Computed values

formula, case, method, remark, energy spacing between the highest and second-highest valence bands at K [meV], site-averaged interlayer electrostatic potential difference φ_upper − φ_lower [mV]
3R-stacked bilayer MoS2 (AbA BcB), "anion sites in capitals, lowest plane first, at a biaxial strain of -1%", HSE06 on r2SCAN+rVV10 geometries, not checked against measurements, 51, -45.8
0°-aligned H-MoTe2 homobilayer with the top layer's anions over the bottom layer's cations (AbA BcB), "under 2 GPa of vertical compressive stress, atomic planes lettered upward, capitals mark anions", rev-vdW-DF2 with spin-orbit coupling, not checked against measurements, 107, -80.1
3R-stacked bilayer MoSe2 (AbA BcB), "under 1 GPa of vertical compressive stress, atomic planes lettered upward, capitals mark anions", HSE06 on r2SCAN+rVV10 geometries, not checked against measurements, 68, -58.7
3R-stacked bilayer WSe2 (AbA BcB), "under 2 GPa of vertical compressive stress, atomic planes lettered upward, capitals mark anions", HSE06 on r2SCAN+rVV10 geometries, not checked against measurements, 84, -69.0